Computed values

Hf2N2O in Cmc21 was studied in vdW-DF, where its theoretical band gap equals 3.3 eV.
Within AM05, VMoSi4 in C2/m (remark: doubtful: it includes the strain energy of another functional's geometry) is found to have an energy of formation of -0.6 eV per atom.
Al1 As4 B1 In2 in Cm was studied in DFT-r2SCAN, where its energy of formation equals -0.2 eV per atom.
Within GW (G₀W₀@PBE), cubic perovskite BaTiO3 is found to have a theoretical band gap of 2.9 eV. When it is measured, the band gap is 3.41 eV (thermal gap from high-temperature equilibrium conductivity (above 600 C), conductivity minimum vs PO2).
Zn4S3Se in R-3m (at 1.5 GPa) was studied in WC, where its volume equals 16 Å³ per atom.
Al4 Co1 Cu1 in R-3m was studied in DFT-PBE, where its lattice constant a equals 4.052 Å, its lattice constant c equals 19.85 Å, its density equals 4.067 g/cm³ and its mean distance to the nearest neighbour equals 2.437 Å.
Mo2 S3 Te1 in P3m1 (uniaxially strained by -0.5% along [11-20]) was studied in rVV10, where its mean transverse strain equals 0.105 %.
WMo in Cmmm was studied in DFT-PBEsol, where its density of states within about 0.2 eV of the Fermi level equals 0.530 states/eV per atom, its shear modulus (Hill average) equals 140.1 GPa, its Young's modulus (Hill average) equals 363.9 GPa and its energy relative to the CsCl type structure equals 5.30 meV/atom.
Within DFT-PBE, Ti3VB4 in Pm (+1% biaxial strain in the (001) plane) is found to have a longest distance from V to its first shell of neighbours of 2.302 Å and a strain normal to the (001) plane of -0.473 %.
Within DFT (LDA), nickeline (NiAs) is found to have a density of states within about 0.2 eV of the Fermi level of 0.556 states/eV per atom and a mean Fermi velocity of 5.772 10⁵ m/s.
Within DFT-PBEsol, Ba2 O6 Pb1 Zr1 in P4/mmm ((001) in-plane biaxial strain of +1.2%) is found to have an energy relative to the unstrained cell of 4.048 meV/atom and a mean in-plane stress, positive in tension of 3.471 GPa.
Pt3NiGe2Si2 in Pm (+1.6% biaxial strain in the (010) plane) was studied in vdW-DF-cx, where its volume equals 15 Å³ per atom.
Within PW91, N5 Sc3 Y2 in I4/mmm is found to have a volume of 13 Å³ per atom.
Al1 In1 N2 in P3m1 (P3m1 ordering, 12% unlike pairs) was studied in PBE+D3(BJ) (remark: doubtful: it includes the strain energy of another functional's geometry), where its energy relative to the P3m1 order with 25% unlike pairs equals -0.129 meV/atom.
Within DFT (LDA), Nb1 O8 Zr3 in Pmm2 is found to have a theoretical band gap of 0.0 eV.
Within Tersoff (force field), Ge1 Si1 in R-3m (uniaxially strained by +3% along [11-20]) is found to have a volume of 22 Å³ per atom.